LiGaRh4O8 [F-43m, No. 216] was studied in r²SCAN shifted to the HSE06 gap, where its static refractive index n(0) equals 2.42, its high-frequency relative permittivity equals 5.88, its refractive index at 589 nm equals 2.57, its E_onset (direct absorption, α = 1/μm) equals 2.87 eV, its theoretical absorption onset relative to the band gap equals 0.19 eV and its E_onset (direct absorption, α = 10/μm) equals 3.24 eV. BiNiO4 [I41md, No. 109] was studied in r²SCAN+U, where its formation energy relative to the convex hull equals 97 meV per atom, its density equals 7.82 g cm⁻³ and its spin-orbit-corrected formation energy per atom equals -0.841 eV per atom. Within HSE06 hybrid DFT, CsKSnS3 [C2/m] is found to have a theoretical direct band gap of 3.46 eV, a theoretical band gap including spin-orbit coupling of 3.40 eV and a theoretical direct band gap with SOC of 3.46 eV. Within r²SCAN+rVV10, CsGaS3 [P21/c] is found to have an electron effective mass for density of states calculations of 2.7 m₀, an effective density of states in the conduction band at 300 K of 1.1e+20 per cm³, an energy of the next conduction band above the lowest one of 0.01 eV, a hole effective mass m_h* of 3.0 m₀, a m_h* (DOS) of 3.7 m₀ and a valence-band effective DOS at 300 K of 1.8e+20 per cm³.